DFT results

[r2SCAN] amorphous Ge36Ti22Nb6Te36 oxide (remark: a learned potential made the glass): static dielectric constant = 18.4
[r2SCAN with HSE06's shift] amorphous Si65Mg28B7 oxide (remark: a learned potential made the glass): computed Tauc gap = 6.41 eV, refractive index at 633 nm = 1.530
[r2SCAN] amorphous Hf0.56Sc0.44O1.78 (remark: a learned potential made the glass): static dielectric constant = 18.9
[r2SCAN+rVV10] amorphous Sb17Ge5Se46Te32 (remark: a learned potential made the glass): density = 5.184 g/cm³, Young's modulus = 17.2 GPa, mean bond length = 2.632 Å, formation energy = -0.0537 eV/atom
[r2SCAN] amorphous Si0.41Sb0.15Te0.44 (remark: a learned potential made the glass): static dielectric constant = 16.3
[r2SCAN+rVV10] amorphous Ge0.21Sb0.45Te0.26Se0.08 (remark: a learned potential made the glass): density = 5.756 g/cm³, Young's modulus = 27.2 GPa, mean coordination = 2.96, mean bond length = 2.763 Å, formation energy = 0.0557 eV/atom
[r2SCAN] amorphous H-Si-C-N (27 at.% Si, 24 at.% C and 5 at.% N, balance H, density 2.142 g/cm³) (remark: a learned potential made the glass): static dielectric constant = 6.58
[r2SCAN] amorphous Ta0.59Al0.18Zr0.18Si0.05O2.205 (remark: a learned potential made the glass): static dielectric constant = 15.8
[r2SCAN] amorphous La0.54Hf0.46O1.73 (remark: a learned potential made the glass): static dielectric constant = 21.5
[r2SCAN+rVV10] amorphous Si95H5 at 2.427 g/cm³ (remark: a learned potential made the glass): Young's modulus = 118 GPa, mean coordination = 4.02, mean bond length = 2.334 Å, formation energy = 0.272 eV/atom, pressure = 3.8 GPa
[r2SCAN+rVV10] amorphous Al0.66Nb0.34O1.84 (remark: a learned potential made the glass): density = 3.803 g/cm³, Young's modulus = 113 GPa, mean coordination of the cations = 4.92, mean bond length = 1.871 Å, formation energy = -3.05 eV/atom
[r2SCAN+rVV10] amorphous As0.22Sb0.21Te0.34Se0.23 (remark: a learned potential made the glass): density = 5.393 g/cm³, Young's modulus = 20.1 GPa, mean coordination = 2.57, mean bond length = 2.692 Å, formation energy = -0.0107 eV/atom